First-principles data

Formula & Symmetry & Case & Functional & Remark & Result \\
\hline
YbAl2Si2 & P-3m1 & - & r2SCAN+SOC & doubtful & DOS within ~0.2 eV of EF 2.914 states/eV per atom \\
CsLa2CuSe4 & Cmcm & P incorporated on the Se sublattice (next to 1 Cu), site fraction 1/16 & HSE06 & - & substitution energy E_sub 2.91 eV \\